gas-phase ion-pair formation e⁻ + Si(OH)3(OEt) → Si(OH)2(OEt)⁺ + OH⁻ + e⁻
functional: ωB97M-V//ωB97X-D3(BJ)
remark: not checked against measurements
thermodynamic energy threshold E_thr at 0 K: 10.46 eV

the gas-phase ion-pair formation e⁻ + CHFCl2 → CHFCl⁺ + Cl⁻ + e⁻
functional: CCSD(T)//ωB97X-D3(BJ)
remark: not checked against measurements
thermodynamic energy threshold E_thr at 0 K: 8.29 eV